First-principles data

orthorhombic Ta2NbVO10 (Amm2), neutral vanadium interstitial, vs. pure elements, 28 atoms/cell | SCAN (remark: doubtful: it includes the strain energy of another functional's geometry) | defect formation energy -2.30 eV
Ba2Ag (P31m), neutral Ba vacancy (11-fold site), 27-atom cell, Ba-rich | PET-MAD-S 1.6 (machine-learned potential) | defect formation energy 1.04 eV
La2Rh3PtP4 (C222), neutral Pt-on-Rh antisite (4-fold site), 30-atom cell, from the pure elements | r2SCAN+SOC (remark: doubtful: it includes the strain energy of another functional's geometry) | defect formation energy 0.13 eV
cubic MnPdNi4 (F-43m), neutral nickel-on-palladium antisite, vs. pure elements, 24 atoms/cell | DFT-r2SCAN (remark: doubtful) | defect formation energy 0.59 eV
monoclinic HfBr2I2 (P2/c), neutral bromine vacancy defect, vs. pure elements, 30 atoms/cell | r2SCAN+D3(BJ) | defect formation energy 3.26 eV
cubic Ti3In (Fm-3m), neutral titanium-on-indium antisite, 32-atom simulation cell, Ti-rich chemical potentials | DFT-PBEsol | defect formation energy 0.35 eV
monoclinic Ga7P4As2Sb (Cm), neutral gallium vacancy defect (site 7 of 7), vs. pure elements, 42 atoms/cell | DFT-r2SCAN | defect formation energy 4.38 eV
orthorhombic MgHf2O5 (Cmc21), neutral hafnium-on-magnesium antisite, vs. pure elements, 32 atoms/cell | DFT-PBEsol | defect formation energy 1.98 eV
tetragonal Mg3La4Ag (P4/mmm), neutral silver vacancy defect, vs. pure elements, 32 atoms/cell | MACE-MPA-0 (machine-learned potential) | defect formation energy 1.28 eV
GaAl5Sb6 (R3), neutral H interstitial, 48-atom cell, from the pure elements | DFT-HSE06 (remark: doubtful: it includes the strain energy of another functional's geometry) | defect formation energy 1.65 eV
BaCu3S3 (Pm-3n), neutral Cu-on-S antisite, 28-atom cell, from the pure elements | DFT-r2SCAN | defect formation energy 3.03 eV
orthorhombic Au8Ag3Ga2 (Cmmm), neutral silver vacancy defect (12-fold site), vs. pure elements, 26 atoms/cell | DFT-HSE06 (remark: doubtful: it includes the strain energy of another functional's geometry) | defect formation energy 0.56 eV
orthorhombic Ga5AlAs2Sb4 (Pmm2), neutral copper interstitial defect, vs. pure elements, 24 atoms/cell | DFT-r2SCAN (remark: doubtful) | defect formation energy 1.74 eV
monoclinic Ti3CuAl2 (P2/m), neutral aluminum vacancy defect (site 2 of 3), vs. pure elements, 24 atoms/cell | r2SCAN+D3(BJ)-ATM | defect formation energy 3.02 eV
hexagonal CrSnO2 (P63/mmc), neutral tin-on-chromium antisite, vs. pure elements, 32 atoms/cell | DFT-HSE06 (remark: doubtful: it includes the strain energy of another functional's geometry) | defect formation energy 2.79 eV
monoclinic In7AlP7As (Pm), neutral indium vacancy defect (site 4 of 7), vs. pure elements, 32 atoms/cell | MACE-MPA-0 (machine-learned potential) | defect formation energy 3.08 eV
tetragonal Pt2Pd (I4/mmm), neutral palladium vacancy defect, 27-atom simulation cell, Pd-rich chemical potentials | DFT-PBEsol | defect formation energy 1.33 eV
monoclinic Sr5Ca2 (C2/m), neutral oxygen interstitial defect, 28-atom simulation cell, Ca-rich chemical potentials | MACE-MPA-0 (machine-learned potential) | defect formation energy -5.44 eV
tetragonal PdIn2 (I4/mcm), neutral palladium vacancy defect, 24-atom simulation cell, Pd-rich chemical potentials | GAM (remark: doubtful: it includes the strain energy of another functional's geometry) | defect formation energy 1.71 eV
cubic U4Re7Si6 (Im-3m), neutral uranium vacancy defect, vs. pure elements, 34 atoms/cell | MACE-MPA-0 (machine-learned potential) | defect formation energy 4.14 eV
hexagonal Ti2PdN (P63/mmc), neutral palladium interstitial, vs. pure elements, 32 atoms/cell | DFT (LDA) (remark: doubtful: it includes the strain energy of another functional's geometry) | defect formation energy 3.24 eV
orthorhombic ordered Ta0.25Nb0.75Mo (Pmmm), neutral molybdenum vacancy defect (next to 4 Nb and 4 Ta), vs. pure elements, 32 atoms/cell | DFT-r2SCAN | defect formation energy 3.38 eV
tetragonal Rb2CrF5 (P4/mmm), neutral fluorine vacancy defect (5-fold site), vs. pure elements, 32 atoms/cell | WC (remark: doubtful: it includes the strain energy of another functional's geometry) | defect formation energy 5.09 eV
trigonal MgHg2Zn5S8 (P3m1), neutral sulfur vacancy defect (site 8 of 8), vs. pure elements, 48 atoms/cell | BEEF-vdW (remark: doubtful: it includes the strain energy of another functional's geometry) | defect formation energy 3.34 eV
SrPtSb (P-6m2), neutral H interstitial, 24-atom cell, from the pure elements | DFT (LDA) (remark: doubtful: it includes the strain energy of another functional's geometry) | defect formation energy -0.40 eV
rhombohedral ordered W0.875Mo0.125 (R-3m), neutral molybdenum vacancy defect, 32-atom simulation cell, Mo-rich chemical potentials | DFT-PBEsol (remark: doubtful) | defect formation energy 3.25 eV
tetragonal FePt2Ga (I4/mmm), neutral platinum-on-gallium antisite, vs. pure elements, 32 atoms/cell | SOGGA (remark: doubtful: it includes the strain energy of another functional's geometry) | defect formation energy 0.55 eV
rhombohedral Cr3GaTiSe8 (R3m), neutral selenium interstitial, vs. pure elements, 26 atoms/cell | r2SCAN+rVV10 (remark: doubtful: it includes the strain energy of another functional's geometry) | defect formation energy 1.92 eV
tetragonal SrGa6 (P4/mmm), neutral hydrogen interstitial defect, 28-atom simulation cell, Sr-rich chemical potentials | DFT-r2SCAN | defect formation energy 1.67 eV
monoclinic ordered Sn0.375Ge0.4375Si0.1875 (Pm), neutral germanium-on-silicon antisite (site 2 of 3), vs. pure elements, 32 atoms/cell | r2SCAN+SOC (remark: doubtful: it includes the strain energy of another functional's geometry) | defect formation energy -0.14 eV
tetragonal TaIr2Ga (P4/mmm), neutral tantalum vacancy defect, vs. pure elements, 32 atoms/cell | TM (remark: doubtful: it includes the strain energy of another functional's geometry) | defect formation energy 3.92 eV
trigonal ordered In0.25Al0.75As (P3m1), neutral arsenic vacancy defect (site 2 of 4), vs. pure elements, 32 atoms/cell | PET-OMat-S (machine-learned potential) | defect formation energy 3.25 eV